Simulation summary

[PET-OMat-S (machine-learned potential)] SnPbSi2 (R3m) (remark: doubtful: the cell and its end members may not have kept one structure): energy relative to the composition-weighted average of SnSi3 and SnPb3 in their R3m forms = 143.0 meV atom⁻¹